First-principles data

Q: What does harmonic transition-state theory on rev-vdW-DF2 give for the reaction Rh(EtCp)(cod)* → Rh(cod)* + (EtCp)* on Rh(111) precovered with 5.7 CO per nm² (1.57 nm² cell, cod: 1,5-cyclooctadiene) (remark: this method missed its lab check on clean surfaces' barriers; the saddle is mainly another motion than the bond's breaking; may be too fast, as any rise to the separated fragments isn't counted)?
A: The log10 of the forward rate constant in s⁻¹ (200 °C) is 9.2, the log10 of the forward rate constant in s⁻¹ (300 °C) is 9.8 and the log10 of the forward rate constant in s⁻¹ (400 °C) is 10.2.

Task: estimate the harmonic transition-state theory on r²SCAN+rVV10//rev-vdW-DF2 result for the reaction Ru(CH2CHCHCH2)(PhEt)* + O* → Ru(CH2CHCHCH)(PhEt)* + OH* on Ru(10-11) (PhEt: ethylbenzene) (remark: the same calculation in rev-vdW-DF2 missed its lab check on barriers; an adsorbate's ring lies on the surface, and has nearly left its metal).
Answer: log10 of the forward rate constant in s⁻¹ (200 °C, per site at unit coverages) -3.2, log10 of the forward rate constant in s⁻¹ (300 °C, per site at unit coverages) -0.3 and log10 of the forward rate constant in s⁻¹ (400 °C, per site at unit coverages) 1.8

Q: What does harmonic transition-state theory on r²SCAN+rVV10//rev-vdW-DF2 give for the dissociation of cyclo[CH₂CH₂CHCHCH]* into CpH* and H* on the Ir(100) surface (remark: the same calculation in rev-vdW-DF2 missed its lab check on barriers)?
A: The log10 of the forward rate constant in s⁻¹ (200 °C) is 12.8, the log10 of the forward rate constant in s⁻¹ (300 °C) is 12.9, the log10 of the forward rate constant in s⁻¹ (400 °C) is 12.9 and the log10 of the backward rate constant in s⁻¹ (300 °C, per site at unit coverages) is 4.1.

Q: What does harmonic transition-state theory on rev-vdW-DF2 give for the step MoCl₅* + Al* → MoCl₄* + AlCl* on Mo(110) with a preadsorbed Al coverage of 14.3 nm⁻² (1.12 nm² cell) (remark: this method missed its lab check on clean surfaces' barriers; it may split as it lands; a lower path, on which other bonds change too, may exist; may be too fast, as any rise to the separated fragments isn't counted)?
A: The log10 of the forward rate constant in s⁻¹ (200 °C, per site at unit coverages) is 5.2, the log10 of the forward rate constant in s⁻¹ (300 °C, per site at unit coverages) is 6.7 and the log10 of the forward rate constant in s⁻¹ (400 °C, per site at unit coverages) is 7.7.